Calculations on a surface Cu atom (bonded to O, and to C of the adsorbate; 0.7 Å below the adsorbate-free surface's top heavy atom) beside reacted SiMe3Cl (split into C3H9Si (on Cu and O) and Cl (on Cu)) on bare, unpassivated (111) Cu2O (adsorption density 0.81 nm⁻²) with PBEsol ΔSCF on r²SCAN+rVV10 geometries (remark: its lab check passed, but had no case like this; another termination may be more stable; the surface is metastable, as it has a lower form; includes a rearrangement of the slab; other products may be lower; less sure for a transition metal in a compound) yield a ΔEB(Cu 2p3/2) relative to the substrate line of 0.36 eV.